DFT (PBEsol) run on Ca₂IrPt₃Al₄ (C222), Si dopant on an Al site (Si(Al)) (site 1 of 3), 1 in 12 finished: ΔE_sub = 0.16 eV
DFT (r2SCAN) run on Ta₄NbW (P4/mmm) finished: average DOS within approximately ±0.2 eV of the Fermi level = 1.084 states/eV per atom